First-principles data

[r2SCAN+rVV10] Si4TeS3 (Pmn21): density = 3.24 g/cm³, energy above competing phases = 584 meV/atom, cohesive energy = 3.73 eV/atom
[r2SCAN+rVV10] HgReO4 (P21/c): density = 7.62 g/cm³, energy above competing phases = -30 meV/atom, cohesive energy = 4.78 eV/atom; vs experimental value: HgReO4 (phase not stated): density = 7.23 g/cm³
[r²SCAN] Pt4Ta11 (P42/mnm): density = 17.87 g/cm³, energy above competing phases = 2 meV/atom, cohesive energy = 7.82 eV/atom, states at Fermi level = 0.72 per eV per atom
[DFT-LDA] HfYN2 (R-3m): density = 9.93 g/cm³, energy above competing phases = -19 meV/atom, states at Fermi level = 0.21 per eV per atom
[r²SCAN] Zn2PtBa3 (Pnma): density = 5.83 g/cm³, energy above competing phases = 46 meV/atom, cohesive energy = 2.89 eV/atom, states at Fermi level = 0.83 per eV per atom
[r²SCAN] Na2HoMoO8P (Ibca): density = 4.19 g/cm³, energy above competing phases = 21 meV/atom
[r2SCAN+rVV10] Sc5Sb4Te (Immm): density = 5.55 g/cm³, energy above competing phases = 5 meV/atom, cohesive energy = 4.67 eV/atom, states at Fermi level = 0.25 per eV per atom
[GGA-PBEsol] Hf6C2N3 (P-31m): density = 13.48 g/cm³, energy above competing phases = 88 meV/atom, states at Fermi level = 0.28 per eV per atom